Calculations on CoCu3Al8 [C2] (+0.5% biaxial strain in the (001) plane) with PBEsol yield a longest distance from Al to its first shell of neighbours of 3.180 Å and a strain normal to the (001) plane of -0.557 %. Calculations on Ir3AgCu4Al8 [Cm] (-1% biaxial strain in the (100) plane) with PBE yield a longest distance from Al to its first shell of neighbours of 3.191 Å and a strain normal to the (100) plane of 0.904 %. Calculations on ordered AlP₀.₅As₀.₂₅Sb₀.₂₅ [Pmm2] (at 1.5 GPa) with PBE yield a longest distance from Al to its first shell of neighbours of 2.622 Å and a change in volume of -2.076 %. With PBE, we obtain for Ca3Al2N4 [C2/c] (+1% uniaxial strain along [001]) a longest distance from Al to its first shell of neighbours of 1.978 Å and a mean transverse strain of -0.246 %. Calculations on Al2B3N3P2 [Cm] (at 15 GPa) with r2SCAN yield a longest distance from Al to its first shell of neighbours of 1.861 Å and a change in volume of -6.591 %. Calculations on ordered LaAl₀.₅In₀.₅Ge₀.₅Si₀.₅ [Imm2] (+1.5% uniaxial strain along [100]) with PBEsol yield a longest distance from Al to its first shell of neighbours of 2.448 Å and a mean transverse strain of -0.447 %. Calculations on ordered Ga₀.₇₅Al₀.₂₅P₀.₅As₀.₅ [Cm] (+0.75% uniaxial strain along [001]) with PBE yield a longest distance from Al to its first shell of neighbours of 2.488 Å and a mean transverse strain of -0.164 %. Calculations on AlScYN₃ [P2/c] (at 10 GPa) with PBEsol yield a longest distance from Al to its first shell of neighbours of 2.224 Å and a change in volume of -4.490 %. Calculations on AlCo₂Ir [Immm] (-1% uniaxial strain along [100]) with PBEsol yield a longest distance from Al to its first shell of neighbours of 2.489 Å and a mean transverse strain of 0.344 %. Calculations on Al₃Ga₃AsP₅ [P1] (at 0.5 GPa) with PBE yield a longest distance from Al to its first shell of neighbours of 2.453 Å and a change in volume of -0.640 %. With PBEsol, we obtain for ordered Ga₀.₅Al₀.₅Sb₀.₂₅As₀.₇₅ [Fmm2] (at 3 GPa) a longest distance from Al to its first shell of neighbours of 2.594 Å and a change in volume of -4.082 %. Calculations on AlGa₂As₃ [Imm2] (+2% biaxial strain in the (001) plane) with PBEsol yield a longest distance from Al to its first shell of neighbours of 2.476 Å and a strain normal to the (001) plane of -1.914 %.